Formula; System; Functional; Remark; Core-level Rh 3d5/2 binding energy (from the Fermi level, calibrated to one measured line) [eV]; Core-level Rh 3d5/2 binding-energy shift (relative to the substrate's own line) [eV]; Initial-state part of the Rh 3d5/2 shift (relative to the substrate's own line) [eV]; Final-state (screening) part of the Rh 3d5/2 shift (relative to the substrate's own line) [eV]
bare Rh(111); "surface Rh atom (bonded to 9 Rh, and to Cl of the adsorbate; 0.1 Å above the adsorbate-free surface's top heavy atom; one of 4 alike) beside intact adsorbed TaCl5, coverage 1.01 per nm²"; r²SCAN ΔSCF on r²SCAN+rVV10 geometries; its lab check passed, but had no case like this; 306.83; -0.39; -0.47; 0.08